DFT results

According to HSE06, N on C's site next to interstitial H in 4H-SiC (P63mc) (on the quasi-cubic site of C, net spin 1 μB at charge +1 and 0 μB at charge 0) (remark: one charge is never the lowest (negative U); such values missed their lab check) has an energy released on relaxing charge state +1 from the equilibrium geometry of charge state 0 to its own of 0.67 eV, a HR factor, q = +1, starting at the q = 0 geometry of 10, an effective mode energy in charge state +1, one-dimensional +1/0 configuration coordinate of 61 meV, an energy released on relaxing charge state 0 from the equilibrium geometry of charge state +1 to its own of 0.88 eV, a HR factor, q = 0, starting at the q = +1 geometry of 11 and an effective mode energy in charge state 0, one-dimensional +1/0 configuration coordinate of 75 meV.
At the HSE06 level, a Te atom occupying an O lattice site (Te_O) in baddeleyite-type hafnia (at the O site with 3 Hf neighbors (average distance 2.08 Å), spin moment 0 μB in the 0 charge state and 1 μB in the -1 charge state) (remark: such values missed their lab check) shows an energy released on relaxing charge state 0 from the equilibrium geometry of charge state -1 to its own of 0.91 eV, a HR factor, q = 0, starting at the q = -1 geometry of 25, an effective mode energy in charge state 0, one-dimensional 0/-1 configuration coordinate of 29 meV and an effective mode energy in charge state -1, one-dimensional 0/-1 configuration coordinate of 26 meV.
At the r²SCAN level, a P–H defect pair (P_Si–Hᵢ) in β-silicon nitride (overall spin moment 0 μB when the defect charge is +2, 1 μB when it is +1, metastable arrangement when it is +1) (remark: one charge is never the lowest (negative U); the pair isn't bound at some charges; such values missed their lab check) shows an energy released on relaxing charge state +2 from the equilibrium geometry of charge state +1 to its own of 1.87 eV, a HR factor, q = +2, starting at the q = +1 geometry of 30, an effective mode energy in charge state +2, one-dimensional +2/+1 configuration coordinate of 57 meV, an effective mode energy in charge state +1, one-dimensional +2/+1 configuration coordinate of 50 meV and a spectral width of the emission at T = 0 K (h⁺ capture, initial q = +1) of 0.81 eV.
At the HISS level, a S atom occupying an O lattice site (S_O) in IGZO (P2/m) (cations ordered, O site, first shell of 1 Ga + 3 In with mean distance 2.15 Å, m_tot = 1 μB at q = +5 and 0 μB at q = +4, metastable (not lowest-energy) state at q = +4) (remark: it has rearranged away from the named sites; one charge is never the lowest (negative U); an unsure charge correction; such values missed their lab check) shows an energy released on relaxing charge state +5 from the equilibrium geometry of charge state +4 to its own of 1.26 eV, a HR factor, q = +5, starting at the q = +4 geometry of 34, an effective mode energy in charge state +5, one-dimensional +5/+4 configuration coordinate of 33 meV, an energy released on relaxing charge state +4 from the equilibrium geometry of charge state +5 to its own of 1.86 eV, a HR factor, q = +4, starting at the q = +5 geometry of 44 and an effective mode energy in charge state +4, one-dimensional +5/+4 configuration coordinate of 40 meV.